Simulation summary

| crystal | space group | system | functional | remark | isotropic ⁶⁹Ga hyperfine coupling a [MHz] | axial ⁶⁹Ga hyperfine coupling b (A∥ = a + 2b) [MHz] |
|---|---|---|---|---|---|---|
| wurtzite GaN | P63mc | Re on Ga's site, charge +3, spin 1/2, about Cs symmetry, nucleus: Ga with 4 N at 1.91 to 2.05 Å, 3.28 Å from the atom with the most spin, mean of 4 alike | DFT-HSE06 | the isotropic part lacks core polarization | 52.5 | 5.85 |